DFT results

Compound & Space group & System & Method & Density of states within about 0.4 eV of the Fermi energy [states/eV per atom] \\
\hline
GaCu3Mg2 & P63/mmc, No. 194 & Sn_Ga, 1 of 6 replaced & HSE06 hybrid DFT & 0.214 \\
AuBa2Sb & P4/mmm, No. 123 & - & vdW-DF3-opt1 & 0.393 \\